Compound & Symmetry & Theory & Remark & Energy of mixing ΔE_mix (reference states: La2Pd2PAsO2 and La2Pt2PAsO2, both in space group P4mm) [meV/atom] \\
\hline
La4Pd3PtP2As2O4 & #42 & MS-B86bl & doubtful: it includes the strain energy of another functional's geometry & -6.095 \\